DFT results

Q: What does r²SCAN+rVV10 give for (H3O)2(N2O5)(NO3)2 [#2]?
A: The shear modulus is 5 GPa and the Young's modulus is 13 GPa.

Task: estimate the r²SCAN+rVV10 result for GeAs2Se4 [#84].
Answer: shear modulus 6 GPa and Young's modulus 16 GPa

Task: estimate the r²SCAN+rVV10 result for Nd7B8C8Te2SeS2 [P1].
Answer: shear modulus 75 GPa and Young's modulus 185 GPa

Q: What does DFT-r2SCAN give for Gd8AuGa7O24 [P-1]?
A: The shear modulus is 76 GPa and the Young's modulus is 199 GPa.

Q: What does r²SCAN+rVV10 give for Zn3InAl5Se12 [#5]?
A: The shear modulus is 26 GPa and the Young's modulus is 65 GPa.

Q: What does DFT-r2SCAN give for Co2GeAs3 [P21]?
A: The shear modulus is 102 GPa and the Young's modulus is 244 GPa.

Q: What does r²SCAN+rVV10 give for RbTmHfSe4 [#2]?
A: The shear modulus is 18 GPa and the Young's modulus is 45 GPa.

Task: estimate the r²SCAN+rVV10 result for NaNd2Co2Si2 [I4/mmm].
Answer: shear modulus 28 GPa and Young's modulus 66 GPa